Relaxed structures from a DFT study of the aqueous equilibrium [Cr(C2H8N2)(H2O)4]³⁺ + C2H8N2 ⇌ [Cr(C2H8N2)2(H2O)2]³⁺ + 2 H2O; ligand, in any protonation state: ethylenediamine

They can include metastable forms and fragments. Learned potentials proposed many of the starting structures.

A dissolved species (4 C, 1 Cr, 24 H, 4 N and 4 O atoms, charge +3, quartet), relaxed in B3LYP-D4 in a continuum of water:
37
pbc="F F F"
Cr -0.858 -0.252 0.336
N 1.136 2.252 -1.33
C -0.121 3.017 -1.556
C -1.334 2.132 -1.786
N -1.804 1.416 -0.576
H 1.343 1.627 -2.118
H 1.935 2.889 -1.23
H -0.269 3.666 -0.681
H 0.024 3.655 -2.438
H -2.14 2.789 -2.149
H -1.135 1.4 -2.583
H -1.942 2.1 0.176
H -2.742 1.057 -0.777
N -0.159 -1.989 1.333
C 1.241 -2.134 1.797
C 2.232 -2.42 0.682
N 2.387 -1.293 -0.278
H -0.403 -2.795 0.746
H -0.768 -2.069 2.153
H 1.523 -1.223 2.341
H 1.307 -2.979 2.5
H 1.928 -3.303 0.101
H 3.215 -2.623 1.128
H 2.586 -0.41 0.21
H 3.149 -1.477 -0.94
O -1.829 0.354 2.082
O 0.686 0.771 0.806
O -0.068 -0.934 -1.257
O -2.611 -1.317 -0.103
H 1.481 -1.134 -0.821
H -2.565 -0.189 2.41
H -1.273 0.546 2.856
H 0.578 1.333 1.589
H 1.058 1.656 -0.435
H -0.143 -0.4 -2.06
H -3.141 -1.684 0.624
H -2.505 -2.033 -0.752

A dissolved species (4 C, 1 Cr, 20 H, 4 N and 2 O atoms, charge +3, quartet), relaxed in B3LYP-D4 in a continuum of water:
31
pbc="F F F"
Cr -0.162 0.321 0.409
N -0.564 -1.628 -0.14
C 0.541 -2.523 0.307
C 0.998 -2.057 1.677
N 1.287 -0.599 1.594
H -0.724 -1.736 -1.147
H -1.443 -1.912 0.309
H 1.358 -2.435 -0.424
H 0.208 -3.57 0.33
H 0.198 -2.198 2.417
H 1.884 -2.616 2.011
H 2.221 -0.448 1.198
H 1.311 -0.184 2.53
N -1.556 1.142 -0.906
C -0.84 1.754 -2.059
C 0.306 0.835 -2.439
N 1.099 0.552 -1.209
H -2.203 0.419 -1.24
H -2.138 1.84 -0.434
H -0.458 2.732 -1.735
H -1.521 1.911 -2.908
H 0.941 1.287 -3.215
H -0.076 -0.124 -2.818
H 1.715 -0.253 -1.362
H 1.723 1.343 -1.011
O -1.499 0.154 1.946
O 0.328 2.204 1.028
H -1.571 0.89 2.579
H -0.209 2.625 1.721
H 1.256 2.414 1.233
H -2.408 -0.137 1.759

A dissolved species (4 C, 1 Cr, 22 H, 4 N and 3 O atoms, charge +3, quartet), relaxed in B3LYP-D4 in a continuum of water:
34
pbc="F F F"
Cr 0.412 0.653 -0.632
N -2.429 0.652 1.767
C -1.412 0.348 2.81
C -0.269 -0.517 2.309
N 0.679 0.184 1.4
H -2.865 -0.206 1.408
H -3.18 1.238 2.149
H -1.917 -0.177 3.632
H -1.038 1.309 3.192
H 0.288 -0.847 3.198
H -0.647 -1.422 1.813
H 1.557 -0.343 1.432
H 0.918 1.089 1.823
N -0.793 -0.963 -1.104
C -0.006 -2.016 -1.803
C 1.364 -2.091 -1.155
N 1.939 -0.72 -1.146
H -1.229 -1.357 -0.266
H -1.569 -0.646 -1.693
H 0.086 -1.723 -2.858
H -0.523 -2.985 -1.756
H 1.278 -2.428 -0.111
H 2.018 -2.795 -1.691
H 2.287 -0.488 -2.083
H 2.758 -0.678 -0.533
O 1.8 2.146 -0.292
O -1.027 1.807 -0.16
O 0.305 1.159 -2.631
H 1.424 3.041 -0.243
H 2.573 2.208 -0.879
H -1.565 2.141 -0.894
H -1.974 1.17 0.941
H -0.373 1.807 -2.888
H 1.129 1.452 -3.059

A dissolved species (4 C, 1 Cr, 20 H, 4 N and 2 O atoms, charge +3, quartet), relaxed in B3LYP-D4 in a continuum of water:
31
pbc="F F F"
Cr 0.226 -0.301 -0.395
N -1.712 0.171 0.143
C -2.07 1.522 -0.376
C -1.464 1.67 -1.759
N -0.017 1.334 -1.663
H -1.873 0.127 1.155
H -2.338 -0.533 -0.265
H -1.649 2.268 0.313
H -3.162 1.651 -0.401
H -1.607 2.689 -2.147
H -1.927 0.962 -2.46
H 0.367 1.135 -2.592
H 0.509 2.141 -1.311
N 0.406 -1.849 0.99
C 1.265 -1.4 2.119
C 0.896 0.036 2.441
N 0.958 0.824 1.176
H -0.517 -2.127 1.34
H 0.801 -2.686 0.55
H 2.312 -1.464 1.791
H 1.135 -2.049 2.997
H -0.134 0.095 2.822
H 1.571 0.464 3.197
H 0.471 1.719 1.292
H 1.933 1.067 0.968
O -0.502 -1.529 -1.858
O 2.134 -0.661 -1.034
H 2.762 0.08 -1.096
H 0.117 -1.949 -2.481
H -1.153 -2.212 -1.619
H 2.261 -1.193 -1.839

A dissolved species with 12 outer waters (4 C, 1 Cr, 44 H, 4 N and 14 O atoms, charge +3, quartet), relaxed in B3LYP-D4 in a continuum of water:
67
pbc="F F F"
Cr 0.416 -0.762 -0.445
N 0.13 -2.709 -1.137
C 1.283 -3.555 -0.73
C 1.674 -3.167 0.686
N 1.862 -1.695 0.725
H -0.019 -2.781 -2.146
H -0.729 -3.078 -0.706
H 2.113 -3.361 -1.425
H 1.027 -4.623 -0.791
H 0.869 -3.429 1.388
H 2.588 -3.694 0.999
H 2.8 -1.44 0.371
H 1.823 -1.355 1.689
N -1 0.044 -1.754
C -0.362 0.534 -3.004
C 0.867 -0.306 -3.309
N 1.675 -0.409 -2.065
H -1.728 -0.652 -1.955
H -1.482 0.822 -1.29
H -0.067 1.578 -2.841
H -1.07 0.508 -3.844
H 1.457 0.147 -4.119
H 0.586 -1.32 -3.625
H 2.412 -1.111 -2.174
H 2.156 0.485 -1.914
O -0.959 -1.058 1.006
O 0.878 1.031 0.287
H -0.743 -0.817 1.945
H 0.36 1.454 1.034
H 1.825 1.33 0.338
H -1.863 -0.643 0.849
O -0.096 3.772 -1.535
H -0.774 3.257 -1.044
H -0.012 4.602 -1.043
O -3.632 -0.396 3.342
H -4.049 -1.25 3.529
H -3.656 -0.305 2.362
O -3.344 -0.005 0.601
H -3.576 -0.529 -0.202
H -3.095 0.896 0.297
O 0.533 4.323 3.363
H 0.086 4.624 4.17
H 1.454 4.182 3.635
O -2.351 -3.501 0.365
H -2 -2.856 1.006
H -2.76 -4.208 0.886
O 2.37 2.726 -2.21
H 2.79 3.379 -2.789
H 1.489 3.107 -1.972
O 3.409 1.825 0.072
H 3.793 2.495 0.657
H 3.176 2.287 -0.777
O -2.136 2.433 -0.052
H -1.658 2.408 0.815
H -2.786 3.148 0.028
O -0.939 -0.208 3.536
H -0.523 -0.561 4.336
H -1.919 -0.34 3.632
O -0.581 2.133 2.163
H -0.711 1.404 2.811
H -0.183 2.898 2.645
O -3.471 -1.774 -1.485
H -3.182 -2.51 -0.897
H -4.279 -2.085 -1.919
O 4.424 -0.712 -0.35
H 4.181 0.228 -0.183
H 5.227 -0.861 0.171

A dissolved species with 12 outer waters (4 C, 1 Cr, 48 H, 4 N and 16 O atoms, charge +3, quartet), relaxed in B3LYP-D4 in a continuum of water:
73
pbc="F F F"
Cr -0.028 -0.031 0.981
N 0.907 2.944 -0.883
C -0.526 3.338 -0.905
C -1.477 2.154 -0.919
N -1.492 1.386 0.35
H 1.14 2.38 -1.723
H 1.513 3.771 -0.88
H -0.71 3.975 -0.028
H -0.696 3.941 -1.807
H -2.483 2.559 -1.107
H -1.243 1.469 -1.746
H -1.596 2.046 1.128
H -2.353 0.833 0.361
N 1.169 -1.565 1.83
C 2.643 -1.523 1.982
C 3.393 -1.926 0.724
N 3.304 -0.925 -0.369
H 0.904 -2.439 1.363
H 0.759 -1.633 2.766
H 2.934 -0.516 2.31
H 2.945 -2.23 2.771
H 3.006 -2.878 0.335
H 4.455 -2.064 0.969
H 3.759 -0.031 -0.104
H 3.725 -1.307 -1.23
O -0.748 0.254 2.887
O 1.291 1.36 1.254
O 0.671 -0.49 -0.75
O -1.435 -1.505 0.698
H 2.289 -0.703 -0.59
H -1.735 0.351 3.03
H -0.352 1.06 3.311
H 1.115 1.888 2.055
H 1.13 2.359 -0.016
H 0.553 0.13 -1.484
H -2.3 -1.486 1.178
H -1.688 -1.588 -0.264
O 0.918 -2.769 -2.155
H 0.808 -1.986 -1.55
H 1.879 -2.83 -2.339
O -3.347 0.552 3.331
H -3.722 -0.124 2.714
H -3.665 1.407 3.004
O 3.704 -2.68 -2.661
H 3.917 -2.432 -3.575
H 4.236 -3.473 -2.49
O 0.301 2.602 3.641
H -0.452 3.206 3.426
H 0.6 2.837 4.532
O 3.915 1.627 0.772
H 2.941 1.563 0.98
H 4 2.393 0.186
O -4.611 -0.656 -0.899
H -3.843 -1.083 -1.352
H -5.4 -1.019 -1.328
O -1.324 -4.329 -2.14
H -1.366 -4.889 -1.35
H -0.431 -3.907 -2.112
O 1.108 1.268 -3.26
H 0.869 1.897 -3.959
H 2.009 0.984 -3.485
O -1.856 4.102 2.876
H -2.652 3.551 2.81
H -1.745 4.475 1.987
O -2.313 -1.77 -1.834
H -1.759 -1.348 -2.533
H -2.139 -2.736 -1.946
O -3.996 -1.413 1.609
H -4.455 -2.221 1.884
H -4.356 -1.173 0.713
O -0.529 -1.041 -3.843
H -0.028 -0.212 -3.697
H 0.044 -1.728 -3.435
